Calculated properties

[hybrid DFT (HSE06)] 3R-moly disulfide [R3m], Mn_Mo center: shortest Mn–S bond length, q = 0 = 2.32 Å, displacement of Mn from the lattice site in charge state 0 = 0.11 Å, shortest Mn–S bond length, q = -1 = 2.32 Å, displacement of Mn from the lattice site in charge state -1 = 0.13 Å, shortest Mn–S bond length, q = -2 = 2.31 Å, displacement of Mn from the lattice site in charge state -2 = 0.01 Å